Computed values

crystal, space group, functional, remark, result
tetragonal Sr8Mg, I4/mmm, r²SCAN, "metallic, and in good metals electrons carry most of the heat", bulk over shear modulus 1.72; longitudinal sound speed 2.98 km/s; transverse sound speed 1.71 km/s; mean sound speed 1.90 km/s; Debye temperature 151 K; minimum lattice thermal conductivity 0.26 W/(m K)
hexagonal Sc3Ru3AsP2, P-62m, r²SCAN, -, interband ε2 (3 eV) 19; interband ε2 (5 eV) 8.6
TiNb2Ga2, P4/mbm, r²SCAN, -, "electrons per atom (filled shells, Ga 4p) 2.3; band centre from the Fermi level (filled shells, Ga 4p) -2.59 eV"
orthorhombic FeCo3Ge, Cmcm, r²SCAN, -, volume 11.4 Å³/atom